{"formula": "amorphous ternary oxide containing gallium and zinc in a mole ratio of 1 to 2", "case": "Zn atom (with a share of the trapped electrons; neighbours O at 2.02, 2.03 and 2.16 Å; nearest metal Zn at 2.34 Å; 2.7 Å from the defect) at interstitial H (charge -1; as a hydroxyl; nearest metals Zn at 2.4 Å, Zn at 2.4 Å, Zn at 2.4 Å, Zn at 2.7 Å and Ga at 2.9 Å)", "xc": "LAK on r2SCAN geometries", "remark": "such values missed their lab check; a learned potential made the glass; it may ionize in a larger cell; metals trap two of the electrons, and in HSE06 such forms are almost never as stable as charge +1; includes a lasting rearrangement of the glass", "zinc-67 quadrupolar coupling C_Q [MHz]": -21.3, "electric-field-gradient (EFG) asymmetry η": 0.68}
{"formula": "amorphous ternary oxide containing indium and zinc in a mole ratio of 1 to 5", "case": "Zn atom (bonded to 4 O; 3.09 Å from the defect) at an O vacancy holding one H (charge +1; as H on metal; the missing O was bonded to 4 Zn; nearest metals Zn at 1.9 Å, Zn at 2.0 Å, Zn at 2.1 Å, Zn at 3.1 Å and Zn at 3.1 Å)", "xc": "r²SCAN", "remark": "such values missed their lab check; a learned potential made the glass", "zinc-67 quadrupolar coupling C_Q [MHz]": 31.4, "electric-field-gradient (EFG) asymmetry η": 0.34}
{"formula": "amorphous Ga-Zn oxide (Ga:Zn = 1:1)", "case": "Zn atom (bonded to 4 O; to 3 O without the defect; 3.96 Å from the defect) at an O vacancy holding two H (charge +2; as one H on metal and a hydroxyl; the missing O was bonded to 2 Ga and 1 Zn; nearest metals Zn at 1.7 Å, Ga at 1.8 Å, Ga at 3.0 Å, Ga at 3.1 Å and Ga at 3.6 Å)", "xc": "r²SCAN", "remark": "such values missed their lab check; a learned potential made the glass; includes a lasting rearrangement of the glass", "zinc-67 quadrupolar coupling C_Q [MHz]": -28.9, "electric-field-gradient (EFG) asymmetry η": 0.81}
{"formula": "amorphous Ga-Zn oxide (Ga:Zn = 1:5)", "case": "Zn atom (bonded to 4 O; 3.69 Å from the defect) at an O vacancy holding two H (charge 0; as two H on metals; the missing O was bonded to 2 Ga and 1 Zn; nearest metals Ga at 1.8 Å, Zn at 2.0 Å, Ga at 2.8 Å, Zn at 3.2 Å and Zn at 3.3 Å)", "xc": "r²SCAN", "remark": "such values missed their lab check; a learned potential made the glass; includes a lasting rearrangement of the glass", "zinc-67 quadrupolar coupling C_Q [MHz]": 25.8, "electric-field-gradient (EFG) asymmetry η": 0.29}
{"formula": "amorphous ternary oxide containing indium and zinc in a mole ratio of 1 to 2", "case": "Zn atom (neighbours O at 1.88, 1.98 and 2.01 Å; H at 1.68 Å; nearest metal Zn at 2.88 Å; 1.68 Å from the defect) at an O vacancy with two H 4.1 and 4.2 Å away (charge 0; as two H on metals; the missing O was bonded to 4 In; the metals nearest to the vacant site are In at 2.3 Å, In at 2.6 Å, In at 2.6 Å, In at 2.8 Å and Zn at 3.0 Å)", "xc": "r²SCAN", "remark": "such values missed their lab check; a learned potential made the glass", "zinc-67 quadrupolar coupling C_Q [MHz]": 14.4, "electric-field-gradient (EFG) asymmetry η": 0.68}
{"formula": "amorphous 2:1:3 indium-gallium-zinc oxide", "case": "Zn atom (bonded to 4 O; 3.56 Å from the defect) at an O vacancy holding two H (charge 0; as two H on metals; the missing O was bonded to 2 In and 2 Zn; nearest metals In at 2.2 Å, In at 2.2 Å, Zn at 2.4 Å, Zn at 3.1 Å and Zn at 3.1 Å)", "xc": "LAK on r2SCAN geometries", "remark": "such values missed their lab check; a learned potential made the glass", "zinc-67 quadrupolar coupling C_Q [MHz]": 22.7}
{"formula": "amorphous 1:3:6 indium-gallium-zinc oxide", "case": "Zn atom (bonded to 4 O; 3.75 Å from the defect) at an O vacancy (charge 0; the missing O was bonded to 2 Ga and 1 Zn; nearest metals Ga at 1.0 Å, Ga at 2.0 Å, Zn at 2.4 Å, Zn at 3.1 Å and Zn at 3.6 Å)", "xc": "r²SCAN", "remark": "such values missed their lab check; a learned potential made the glass", "zinc-67 quadrupolar coupling C_Q [MHz]": 18.1, "electric-field-gradient (EFG) asymmetry η": 0.24}
{"formula": "amorphous ternary oxide containing gallium and zinc in a mole ratio of 2 to 1", "case": "Zn atom (bonded to 4 O at 1.90 to 2.14 Å), pristine structure from quench run 5", "xc": "r²SCAN", "remark": "such values missed their lab check; a learned potential made the glass", "zinc-67 quadrupolar coupling C_Q [MHz]": 29.1, "electric-field-gradient (EFG) asymmetry η": 0.80}